Simulation summary

r2SCAN+rVV10 run on clean Pt(111) surface, Co atom (in C12H9Co2O6; bonded to 4 C; one of 2 alike) of reacted dicobalt hexacarbonyl tert-butylacetylene (split into C12H9Co2O6 (on Pt) and H (on Pt)), coverage 0.94 per nm² (remark: other products may be lower) finished: shortest bond length Co-C = 1.73 Å, longest bond length Co-C = 1.97 Å, height above the adsorbate-free surface's top heavy atom = 2.2 Å
r2SCAN+rVV10 run on clean Ru(0001) surface, Co atom (bonded to 4 C and Co, and to 2 Ru of the surface; one of 2 alike) of intact adsorbed dicobalt hexacarbonyl tert-butylacetylene, coverage 0.63 per nm² (remark: partly dissociated, with a bond stretched by over 18%) finished: shortest bond length Co-C = 1.75 Å, longest bond length Co-C = 2.01 Å, bond length Co-Co = 2.63 Å, shortest bond length Co-Ru (to the surface) = 2.58 Å, longest bond length Co-Ru (to the surface) = 2.63 Å, height above the adsorbate-free surface's top heavy atom = 2.3 Å